DFT results

SnReS4 (P2/m) by r2SCAN+rVV10 => mean distance d_avg of the 3 nearest atoms from the S site 2.496 Å
sulfur dioxide (SO₂) (Cc) by HSE06+D3 => mean distance d_avg of the 3 nearest atoms from the S site 1.904 Å
HfPtS₈Zr₂ (P2/m) by r2SCAN+D3(BJ) => mean distance d_avg of the 3 nearest atoms from the S site 2.519 Å
NbS₆W₂ (Cm) by r2SCAN+rVV10 => mean distance d_avg of the 3 nearest atoms from the S site 2.426 Å